formula; symmetry; system; theory; result
Nb2TaRu3; P4/mmm; -; PBE; c-axis resistivity–mean free path product 8.274 10⁻¹⁶ Ω m²
CsKGe2Br6; Pm, monoclinic; ε_[100] = -3%, uniaxial; HSE06@PBE; theoretical band gap 3.9 eV
Mg2InAl3O8; Cm, monoclinic; -; PBEsol; conduction-band effective mass 0.33 mₑ
LiLa4AgO8; Cmmm, orthorhombic; -; vdW-DF-cx; volume 14 Å³/atom
CoAl3; P4/mmm; -; rSCAN; theoretical band gap 0.0 eV
BaCaF2Cl2; P4mm, tetragonal; ε_[001] = -1.6%, uniaxial; SevenNet-0 (machine-learned potential); volume 21 Å³/atom
TaNbN2; Imm2, orthorhombic; -2% biaxial strain parallel to (100); PBE; density of states within about 0.2 eV of the Fermi energy 0.073 states/eV per atom
In2SbCl; R-3m, rhombohedral; -; PBEsol; density of states within about 0.2 eV of the Fermi energy 0.485 states/eV per atom